Mn2GaB2 (Cmmm, No. 65) | r2SCAN | cell volume per atom: 9.9 Å³ per atom
In2SiS5 (C2), no spin | r²SCAN+rVV10 | heat of formation: -0.70 eV atom⁻¹